{"compound": "Cu₃KSe₂", "space_group": "C2/m, no. 12", "method": "revPBE0", "theoretical largest Eg near the Fermi energy [eV]": 1.786, "theoretical energy separation between the highest filled and lowest empty states [eV]": 1.786}
{"compound": "TiGeO4", "space_group": "I41md", "system": "B substituting for Ge, 1 in 8", "method": "hybrid DFT (HSE06)", "theoretical largest Eg near the Fermi energy [eV]": 3.144, "theoretical energy separation between the highest filled and lowest empty states [eV]": 0.000}
{"compound": "Mg₃S₂Se", "space_group": "Cc, no. 9", "system": "neutral Se-on-S antisite (SeS) (site 2 of 2), supercell size: 72 atoms", "method": "r2SCAN0", "theoretical largest Eg near the Fermi energy [eV]": 5.119, "theoretical energy separation between the highest filled and lowest empty states [eV]": 5.119}
{"compound": "ZrMoSi", "space_group": "Pnma", "system": "(001) surface, 12.3 Å film", "method": "HSE03", "remark": "doubtful: it includes the strain energy of another functional's geometry", "surface energy [J m-2]": 2.63}
{"compound": "Sc₁₀Ge₄N₃", "space_group": "I4/mmm, no. 139", "system": "F substituting for N (FN) (site 1 of 2), 1 in every 6 substituted", "method": "DFT-PBEsol", "ΔE_sub [eV]": 0.73}
{"compound": "Pt3Al", "space_group": "P4/mbm", "system": "Zr substituting for Al, 1 in 8", "method": "MACE-MPA-0 (machine-learned potential)", "ΔE_sub [eV]": -1.22}
{"compound": "InAgSeTe (010) surface", "space_group": "Cc, no. 9", "system": "d_slab = 4.4 Å", "method": "hybrid DFT (HSE06)", "surface energy [J m-2]": 0.22}
{"compound": "InPt₅", "space_group": "C2/m, no. 12", "system": "neutral Pt vacancy (VPt) (site 3 of 3), in the indium-rich limit, using a cell of 36 atoms", "method": "DFT-PBEsol", "formation enthalpy [eV]": 0.26}
{"compound": "Ba2Ga3Si", "space_group": "Fmmm", "system": "In substituting for Si, 1 in 4", "method": "r2SCAN+SOC", "remark": "doubtful: it includes the strain energy of another functional's geometry", "ΔE_sub [eV]": 0.24}
{"compound": "Ti2FeIr", "space_group": "P4/mmm", "system": "(110) surface, 6.3 Å film", "method": "DFT-PBEsol", "work function Φ [eV]": 4.59}
{"compound": "Ag₂Ta₃", "space_group": "I4/mmm, no. 139", "method": "PET-MAD-S 1.6 (machine-learned potential)", "single-crystal elastic constant C44 [GPa]": 68.11, "νH": 0.352, "polycrystalline longitudinal sound velocity [km/s]": 3.844, "speed of sound (shear waves, polycrystal) [km/s]": 1.837, "Debye temperature derived from elastic moduli [K]": 236.8}
{"compound": "RuRb₂Cl₅Br (100) surface", "space_group": "I4mm, no. 107", "system": "d_slab = 7.0 Å", "method": "hybrid DFT (HSE06)", "ionization potential [eV]": 7.04}